First-principles data

When a neutral Se interstitial in CdZnSe2 (I-42d) (32-atom cell) is calculated with DFT-HSE06, the largest displacement of a host atom is 1.127 Å.

We ran DFT-r2SCAN on W substituting for Al (site 2 of 2) in D022 VAl3 (I4/mmm) (6.67% W) and found that its a is 3.787 Å, its c is 8.153 Å, its average distance from the dopant site to its 12 nearest neighbors is 2.719 Å and its lattice volume change on a per-atom basis is 1.194 %.